| Compound | System | Method | Remark | Result |
|---|---|---|---|---|
| amorphous SiO2 with 4.1 OH/nm² | reaction iPrOH → OiPr* + H* (by O-H scission, opening one of the surface's Si-O bonds; iPrOH = isopropanol), surface cell area 1.45 nm² | ωB97M-V//r2SCAN+rVV10 with a CCSD(T) cluster correction | r2SCAN+rVV10 missed its lab check on barriers; a higher saddle may lie on the way; a lower path may exist; one patch of a glass that a learned potential made; the slab has a lower form | transition-state energy (relative to the separated reactants) 0.49 eV |
| bare Ru(0001) | reaction AlMe3 → AlMe2* + Me* (AlMe3 = trimethylaluminium) at a full inhibitor layer of acetic acid (bound by AcOH → C2H3O2* + ½ H2; 7.6 per nm²), less one molecule per cell,, 1.57 nm² cell | r2SCAN+rVV10 | not checked against measurements; the top may be a constrained point on the way into the layer | transition-state energy (relative to the separated reactants) -0.54 eV |
| bare (110) face of molybdenum | reaction [CHO2]* + Mo(CO)6 → [CHO2]Mo(CO)5* + CO at a full inhibitor layer of HCOOH (bound by HCOOH → CHO2* + ½ H2; 7.2 per nm²), less one molecule per cell,, surface cell area 1.54 nm² | rev-vdW-DF2//r2SCAN+rVV10 | not checked against measurements | transition-state energy (relative to the separated reactants) 1.03 eV; activation barrier (from the adsorbed state) 1.69 eV; reaction energy (from the separated reactants to the adsorbed products) -0.50 eV; reaction energy (from the separated reactants to the separated products) 1.12 eV |
| wurtzite CoO(0001) with 5.7 bridging OH per nm² (a model of cobalt's native oxide) | reaction [C2H3O2]* + Ru(tmm)(CO)3 → [C2H3O2]Ru(tmm)(CO)2* + CO (Ru(tmm)(CO)3 = tricarbonyl(trimethylenemethane)ruthenium) at a full inhibitor layer of acetic acid (bound by AcOH + OH* → C2H3O2* + H2O; 5.7 per nm²), 1.40 nm² cell | rev-vdW-DF2//r2SCAN+rVV10 | not checked against measurements; an unconfirmed saddle; this method nearly closes the oxide's gap | transition-state energy (relative to the separated reactants) 1.83 eV; activation barrier (from the adsorbed state) 2.18 eV |